Simulation summary

Compound	System	Functional	⁶⁹Ga nuclear quadrupole coupling eQV_zz/h [MHz]	Integrated spin magnetization in the atom's Voronoi volume [electrons]
wurtzite gallium mononitride	Mn_Ga-Sc_Ga associate, charge 0, spin 2, about Cs symmetry, nucleus: Ga with 4 N at 1.94 to 1.96 Å, 3.12 Å from the atom with the most spin, mean of 2 alike	PBEsol on HSE06 geometries	5.82	0.006